First-principles data

BaSnCO [P3m1, trigonal], at 4 GPa / DFT-PBEsol / atomic volume 19.3 Å³ per atom
Cs₂LiLaBr₆ (cesium lithium lanthanum bromide) [Fm3̄m, cubic], on the lattice of Cs2LiLaI6 / PBE0@PBE (remark: doubtful: the result may have an error that comes from the set-up or the analysis) / computed band gap 7.93 eV
Sr2HfZrO6 [Pmm2], at 6 GPa / DFT-PBEsol / lattice parameter along the a axis 4.061 angstrom / unit-cell parameter b 8.130 angstrom / lattice parameter c 4.087 angstrom / D_calc 6.656 g/cm^3 / average nearest-neighbor distance ⟨d_NN⟩ 2.153 angstrom / minimum first-shell coordination distance d_min of O 1.997 angstrom
Mn₂Co₄GeSb [R3̄m, rhombohedral], -2% biaxial strain in the (0001) plane / DFT-PBEsol / D(E) averaged from about 0.2 eV below to about 0.2 eV above E_F 0.582 states/eV per atom / spin polarization around the Fermi energy -14.79 % / maximum site-projected spin moment 3.024 μB
fluorite CaF₂, +1% biaxial strain in the (001) plane / DFT-PBE / hole effective mass m_h* harmonically averaged over directions 2.012 m0 / strain energy 1.173 meV atom⁻¹ / mean in-plane stress σ_∥ (positive = tensile) 1.678 GPa
La₂FeAlO₆ (lanthanum iron aluminum oxide) [P4/mmm, tetragonal], at 4 GPa / DFT-PBE (remark: doubtful) / maximum site-projected spin moment 2.249 μB
MoFeB (molybdenum iron boride) [P6̄2m, hexagonal], on the lattice of NbFeB / revPBE / D(E) averaged from about 0.2 eV below to about 0.2 eV above E_F 0.558 states/eV per atom / spin polarization around the Fermi energy 9.48 %
Ge₉Sn₂Si [Cm, monoclinic], +1.5% uniaxial strain along [001], other dimensions held / GFN1-xTB (tight binding) / strain energy 1.973 meV atom⁻¹ / uniaxial tensile stress (negative in compression) 1.644 GPa
HfZrSi₂O₈ [I4̄m2, tetragonal], at 12 GPa / DFT-PBEsol / lattice parameter along the a axis 6.480 angstrom / lattice parameter c 5.902 angstrom / D_calc 6.082 g/cm^3 / average nearest-neighbor distance ⟨d_NN⟩ 1.688 angstrom / minimum first-shell coordination distance d_min of O 1.611 angstrom / longest O bond length in the first coordination shell 1.611 angstrom
ZnSnN2 [P-6m2] / PBEsol+D3(BJ) / D(E) averaged from about 0.2 eV below to about 0.2 eV above E_F 0.240 states/eV per atom
W₂S₃Te [P6̄m2, hexagonal], P3m1 order with 15% unlike pairs / DFT-HSE06 / computed band gap 0.31 eV
intermetallic LiPt₄Au₂Cd [Pmmm, orthorhombic] / rSCAN / D(E) averaged from about 0.2 eV below to about 0.2 eV above E_F 0.409 states/eV per atom
Pb3S2Se [P-3m1], +1.5% uniaxial strain along [11-20] / HSE06@PBE / computed minimum direct energy gap 0.593 eV
In₂Ga₂AlAs₅ (indium gallium aluminum arsenide) [R3m, rhombohedral], R3m order with 21% unlike pairs / revPBE+D3(BJ) (remark: doubtful: it includes the strain energy of another functional's geometry) / E_rel (reference: R3m ordering, 43% unlike pairs) -0.101 meV atom⁻¹
HfTiPt₂S₈ (hafnium titanium platinum sulfide) [C2/m, monoclinic] / DFT-r2SCAN / D_calc 5.879 g/cm^3 / average nearest-neighbor distance ⟨d_NN⟩ 2.425 angstrom / lattice parameter along the a axis 11.90 angstrom / unit-cell parameter b 7.200 angstrom / lattice parameter c 7.086 angstrom / β (conventional cell) 125.7 deg
Mo₃ReS₈ (molybdenum rhenium sulfide) [P6̄m2, hexagonal] / PBE+D3(BJ) / D(E) averaged from about 0.4 eV below to about 0.4 eV above E_F 0.256 states/eV per atom / spin polarization around the Fermi energy 8.24 %
intermetallic FePd [R3̄m, rhombohedral], -3% biaxial strain in the (10-10) plane / MEAM (force field) / strain energy 19.23 meV atom⁻¹ / mean in-plane stress σ_∥ (positive = tensile) -7.883 GPa
intermetallic FeNi₅ [P3̄m1, trigonal], +2.4% uniaxial strain along [0001] / PET-OMat-S (machine-learned potential) / atomic volume 11.1 Å³ per atom
TiSiC2 [R3m], +0.8% uniaxial strain along [0001] / r2SCAN+D3(BJ)-ATM / atomic volume 11.7 Å³ per atom
Al₂PBr [R3m, rhombohedral] / GW (G₀W₀@PBEsol) / computed minimum direct energy gap 1.281 eV
TaSiC₂ [R3m, rhombohedral], -0.8% uniaxial strain along [1-100] / PET-OMAD-S (machine-learned potential) / atomic volume 12.1 Å³ per atom
La₂Mn₃AuSi₄ (lanthanum manganese gold silicide) [P4̄m2, tetragonal] / DFT (LDA) / atomic volume 16.7 Å³ per atom
CdPbTe2 [P-4m2] / DFT-PBE / atomic volume 42.5 Å³ per atom
intermetallic Ru₅Rh [C2/m, monoclinic], +2.4% biaxial strain in the (001) plane, other dimensions held / DFT-r2SCAN / D(E) averaged from about 0.2 eV below to about 0.2 eV above E_F 1.099 states/eV per atom / strain energy 36.05 meV atom⁻¹ / mean in-plane stress σ_∥ (positive = tensile) 16.79 GPa